Simulation summary

Compound	Case	Functional	Remark	Result
amorphous phase of In-Ga-Zn-O with 1:3:2 cation stoichiometry	O atom (neighbours Ga at 1.82 Å (which has 4 O), Ga at 1.88 Å (4 O), Zn at 1.96 Å (3 O); 2.97 Å from the defect) at an O vacancy (charge 0; the missing O was bonded to 1 In and 2 Zn; nearest metals Zn at 1.8 Å, In at 1.8 Å, Zn at 1.8 Å, In at 3.4 Å and In at 3.4 Å)	r²SCAN with a full core hole	such values missed their lab check; a learned potential made the glass	shift of the onset of the O K-edge absorption (relative to the same atom without the defect) -0.06 eV; shift of the centroid of the O K-edge absorption (relative to the same atom without the defect) 0.05 eV
m-HfO2	(Ta_Hf–C_O) defect complex, most stable geometry for each charge state	r2SCAN	the supercell may bias an open shell's anisotropy; not checked against measurements	lowest principal value of the elastic dipole (positive if it expands the crystal) (charge +2, Fermi level at the valence band top) -3.1 eV; middle principal value of the elastic dipole (positive if it expands the crystal) (charge +2, Fermi level at the valence band top) 1.8 eV; highest principal value of the elastic dipole (positive if it expands the crystal) (charge +2, Fermi level at the valence band top) 6.1 eV
amorphous In-Ga oxide (In:Ga = 2:1)	O atom (bonded to 2 In and 1 Ga at 1.93 to 2.16 Å), defect-free, quenched sample 5	LAK on r²SCAN geometries	such values missed their lab check; a learned potential made the glass	quadrupole coupling C_Q of ¹⁷O 4.05 MHz
wurtzite GaN with Sr on 8.33% of the cation sites and Ge on 8.33% of the cation sites	stress-free, one quasi-random Ga40Sr4Ge4N48 cell, uniform polarization reversal through the layered hexagonal structure	LDA	not checked against measurements	switching barrier 437.7 meV per formula unit; energy of the reversed state relative to the start, with the dopants left in place 3.7 meV per formula unit; spontaneous polarization (half the charge switched along c) 131.8 μC/cm²